Computed values

- amorphous SiO2 with 4.1 OH/nm², reaction O-H* + O-ZnMe* → (O)2Zn* + CH4 (later ligand exchange; following O-H* + ZnMe2 → O-ZnMe* + CH4; the grafted Zn is bonded to one O of the surface), in-plane supercell area 1.45 nm²: r2SCAN+rVV10 (remark: one patch of a glass that a learned potential made) H-C distance at the transition state (a bond that the reaction forms) 1.39 Å, Zn-O distance at the transition state (a bond that the reaction forms) 2.11 Å, O-H distance at the transition state (a bond that the reaction breaks) 1.30 Å, Zn-C distance at the transition state (a bond that the reaction breaks) 2.07 Å, lower bound on the transition state's imaginary frequency 1316 cm-1
- bare Ir(111), reaction C5H5* + H* → CpH (ligand's removal by adsorbed hydrogen; following CpH → C5H5* + H*), 1.02 nm² cell: r2SCAN+rVV10 H-C distance at the transition state (a bond that the reaction forms) 1.47 Å, H-Ir distance at the transition state (a bond that the reaction breaks) 3.26 Å, C-Ir distance at the transition state (a bond that the reaction breaks, shortest of 5) 2.15 Å, C-Ir distance at the transition state (a bond that the reaction breaks, longest of 5) 3.00 Å, lower bound on the transition state's imaginary frequency 759 cm-1
- amorphous Al2O3 with 7.2 OH per nm², reaction O-H* + BuCHCH2 → O-(BuCHCH2·H)* (BuCHCH2 = 1-hexene), 1.11 nm² cell: r2SCAN+rVV10 (remark: one patch of a glass that a learned potential made; the slab has a lower form) H-C distance at the transition state (a bond that the reaction forms) 1.36 Å, C-O distance at the transition state (a bond that the reaction forms) 2.22 Å, O-H distance at the transition state (a bond that the reaction breaks) 1.25 Å, lower bound on the transition state's imaginary frequency 852 cm-1, zero-point correction to the transition-state energy (relative to the separated reactants) -0.05 eV
- clean Ru(0001), reaction C4H10N* + H2O → BuNH2 + OH* at a full inhibitor layer of butylamine (bound by BuNH2 → C4H10N* + ½ H2; 2.5 per nm²), in-plane cell area 1.57 nm²: r2SCAN+rVV10 H-C distance at the transition state (a bond that the reaction forms) 1.50 Å, O-H distance at the transition state (a bond that the reaction breaks) 1.15 Å, C-Ru distance at the transition state (a bond that the reaction breaks) 2.40 Å, N-Ru distance at the transition state (a bond that the reaction breaks) 2.21 Å, lower bound on the transition state's imaginary frequency 943 cm-1, zero-point correction to the transition-state energy (relative to the separated reactants) -0.03 eV